Computed values

a free-standing (011) film of 8 cation layers cut from polar orthorhombic (Pca21) HfO2, polar axis c, bare, faces named by its polarization as cut / r²SCAN+rVV10 (remark: not checked against measurements; the film left that phase as it relaxed, and what it became depends on the search; the k-mesh can miss a band edge) / ionisation potential at the positive polar surface: 6.15 eV / ionization energy of the negative polar surface: 6.15 eV / electron affinity (positive polarization face): 1.75 eV / EA of the negatively polarized surface: 1.75 eV / computed Eg (counting any surface states): 4.40 eV
free-standing (001) slab of polar orthorhombic (Pca21) ZrO2 with 6 cation layers, c-axis polarization, per 27 Å² cell: 1 extra F⁻ on the positive side, 1 F in place of O on the negative side / one-shot HSE06 on r²SCAN+rVV10 orbitals and geometries (remark: not checked against measurements; the k-mesh can miss a band edge) / ionisation potential at the positive polar surface: 7.01 eV / ionization energy of the negative polar surface: 8.08 eV / electron affinity (positive polarization face): 2.24 eV / EA of the negatively polarized surface: 3.31 eV / computed Eg (counting any surface states): 4.77 eV
m-Hf0.5Zr0.5O2 (-111) slab in vacuum (P21/c, 2 cation layers), plane-by-plane Hf/Zr ordering, uncovered surfaces / HSE06 on r²SCAN+rVV10 geometries (remark: this method missed its lab check; the k-mesh can miss a band edge) / bulk-referenced IP of the surface with the higher vacuum energy: 7.75 eV / bulk-referenced ionization potential on the side with the lower vacuum level: 7.69 eV